First-principles data

crystal; theory; remark; result
tetragonal SrO2(001)/trigonal La2O2S(0001) heterointerface; r2SCAN+rVV10 with HSE06 band edges; -; "barrier height for holes going from SrO2 to La2O2S -0.529 eV; barrier height for electrons going from La2O2S to SrO2 0.0927 eV"
cubic CsH(100)/hexagonal BaAgP(10-10) heterointerface; r2SCAN+rVV10 with HSE06 band edges; -; "barrier height for holes going from CsH to BaAgP -2.99 eV; barrier height for electrons going from BaAgP to CsH -0.500 eV"
orthorhombic BaPdS2(010)/hexagonal WSe2(0001) heterointerface; r2SCAN+rVV10 with HSE06 band edges; -; "barrier height for holes going from BaPdS2 to WSe2 0.484 eV; barrier height for electrons going from WSe2 to BaPdS2 0.271 eV"
cubic RbBr(110)/hexagonal CdSe(11-20) heterointerface; r2SCAN+rVV10 with HSE06 band edges; -; "barrier height for holes going from RbBr to CdSe -1.62 eV; barrier height for electrons going from CdSe to RbBr 2.28 eV"
cubic Li3Sb(110)/cubic GaAs(110) heterointerface; r2SCAN+rVV10 with HSE06 band edges; -; "barrier height for holes going from Li3Sb to GaAs 0.195 eV; barrier height for electrons going from GaAs to Li3Sb -0.0824 eV"
orthorhombic RuAs2(010)/rhombohedral Al2O3(11-23) heterointerface, fit 2; r2SCAN+rVV10 with HSE06 band edges; -; "barrier height for holes going from RuAs2 to Al2O3 2.29 eV; barrier height for electrons going from Al2O3 to RuAs2 -4.91 eV"
chalcopyrite AgAlTe2(110)/hexagonal MoSe2(0001) heterointerface; r2SCAN+rVV10 with HSE06 band edges; -; "barrier height for holes going from AgAlTe2 to MoSe2 -0.152 eV; barrier height for electrons going from MoSe2 to AgAlTe2 0.409 eV"
SiC(110) (F-43m)/tetragonal TlAlF4(001) heterointerface; r2SCAN+rVV10 with HSE06 band edges; -; "barrier height for holes going from SiC to TlAlF4 0.623 eV; barrier height for electrons going from TlAlF4 to SiC -2.42 eV"
R-3 CaSnO3(0001) on Fd-3m Si(110), fit 3; r2SCAN+rVV10 with HSE06 band edges; -; "barrier height for holes going from CaSnO3 to Si -0.910 eV; barrier height for electrons going from Si to CaSnO3 2.78 eV"
Im-3 IrP3(100) on F-43m GaAs(100), fit 2; r2SCAN+rVV10 with HSE06 band edges; -; "barrier height for holes going from IrP3 to GaAs 0.873 eV; barrier height for electrons going from GaAs to IrP3 0.263 eV"
Ia-3 Y2O3(110) on Pnna GeAsSe(001); r2SCAN+rVV10 with HSE06 band edges; -; "barrier height for holes going from Y2O3 to GeAsSe -0.290 eV; barrier height for electrons going from GeAsSe to Y2O3 3.11 eV"
rhombohedral Sb2TeSe2(0001)/cubic InP(111)A heterointerface, fit 2; r2SCAN+rVV10 with HSE06 band edges; -; "barrier height for holes going from Sb2TeSe2 to InP -0.492 eV; barrier height for electrons going from InP to Sb2TeSe2 -1.37 eV"
tetragonal ZrO2(001)/cubic MnS(100) heterointerface; r2SCAN+rVV10 with HSE06 band edges; -; "barrier height for holes going from ZrO2 to MnS -3.07 eV; barrier height for electrons going from MnS to ZrO2 -0.193 eV"
I-42m Zr3GeO8(001) on R3m Sb2TeSe2(0001); r2SCAN+rVV10 with HSE06 band edges; -; "barrier height for holes going from Zr3GeO8 to Sb2TeSe2 -3.53 eV; barrier height for electrons going from Sb2TeSe2 to Zr3GeO8 1.68 eV"
P63mc BeO(11-20) on F-43m SiC(110); r2SCAN+rVV10 with HSE06 band edges; -; "barrier height for holes going from BeO to SiC -3.21 eV; barrier height for electrons going from SiC to BeO 4.16 eV"
I4/mmm Ba2SnO4(001) on P4mm BaTiO3(110), fit 2; r2SCAN+rVV10 with HSE06 band edges; -; "barrier height for holes going from Ba2SnO4 to BaTiO3 0.807 eV; barrier height for electrons going from BaTiO3 to Ba2SnO4 1.94 eV"
cubic RbH(100)/kesterite Cu2ZnGeTe4(001) heterointerface; r2SCAN+rVV10 with HSE06 band edges; -; "barrier height for holes going from RbH to Cu2ZnGeTe4 -1.14 eV; barrier height for electrons going from Cu2ZnGeTe4 to RbH 2.37 eV"
Pmc21 AlInN2(010) [wurtzite (10-10)] on P4/nmm CaHCl(001), fit 2; r2SCAN+rVV10 with HSE06 band edges; -; "barrier height for holes going from AlInN2 to CaHCl 1.64 eV; barrier height for electrons going from CaHCl to AlInN2 -0.764 eV"
orthorhombic BaTiO3(010)/M'-GdTaO4(001) heterointerface; r2SCAN+rVV10 with HSE06 band edges; 4f levels left out; "barrier height for holes going from BaTiO3 to GdTaO4 -0.258 eV; barrier height for electrons going from GdTaO4 to BaTiO3 -2.35 eV"
tetragonal Cu2ZnGeS4(110)/cubic KBr(110) heterointerface, fit 2; r2SCAN+rVV10 with HSE06 band edges; -; "barrier height for holes going from Cu2ZnGeS4 to KBr 1.65 eV; barrier height for electrons going from KBr to Cu2ZnGeS4 -2.21 eV"
F-43m AlAs(110) on Fm-3m PbTe(110); r2SCAN+rVV10 with HSE06 band edges; -; "barrier height for holes going from AlAs to PbTe -0.314 eV; barrier height for electrons going from PbTe to AlAs 1.28 eV"
chalcopyrite AgAlTe2(101)/orthorhombic CaSO4(100) heterointerface; r2SCAN+rVV10 with HSE06 band edges; -; "barrier height for holes going from AgAlTe2 to CaSO4 3.83 eV; barrier height for electrons going from CaSO4 to AgAlTe2 -2.42 eV"
rhombohedral NaRhO2(0001)/rhombohedral MoS2(0001) heterointerface; r2SCAN+rVV10 with HSE06 band edges; -; "barrier height for holes going from NaRhO2 to MoS2 -0.00465 eV; barrier height for electrons going from MoS2 to NaRhO2 1.83 eV"
P-3m1 La2O2S(01-11) on F-43m AlP(110); r2SCAN+rVV10 with HSE06 band edges; -; "barrier height for holes going from La2O2S to AlP -0.916 eV; barrier height for electrons going from AlP to La2O2S 0.901 eV"